Within r²SCAN+rVV10, NbHPo2 in R3m is found to have a ΔHf of -0.34 eV/atom.